Simulation summary

HSE06 on r2SCAN geometries predicts that the O atom (of those within 4 Å) whose 1s level changes most at an O vacancy (charge 0) in a-In-Zn-O (cation ratio In:Zn = 2:1) (remark: such values missed their lab check; a learned potential made the glass; some sites may ionize in a larger cell; some sites aren't minima in HSE06; some sites include a lasting rearrangement of the glass) has a mean magnitude of the ¹⁷O quadrupolar coupling constant C_Q over 23 sites of 3.53 MHz, a 23-site minimum of the magnitude of C_Q = eQV_zz/h for O-17 of 1.19 MHz, a highest absolute value of C_Q(¹⁷O) across 23 sites of 5.98 MHz, a variability (1 SD) in the magnitude of the ¹⁷O QCC (C_Q) across 23 sites of 1.60 MHz, a mean abs(C_Q) of ¹⁷O over 7 sites coordinated by 3 In of 5.39 MHz and an average magnitude of C_Q = e²qQ/h for ¹⁷O over the 6 sites with a bonding environment of 3 In and 1 Zn of 2.49 MHz. LAK on r2SCAN geometries predicts that the O atom (of those within 4 Å) whose 1s level changes most at an O vacancy holding one H (charge +1) in a-Ga-Zn-O (cation ratio Ga:Zn = 2:1) (remark: such values missed their lab check; a learned potential made the glass; some sites include a lasting rearrangement of the glass) has a mean abs(C_Q) of ¹⁷O over 8 sites coordinated by 3 Ga of 5.32 MHz and an average magnitude of C_Q = e²qQ/h for ¹⁷O over the 4 sites with a bonding environment of 1 Ga and 2 Zn of 4.73 MHz.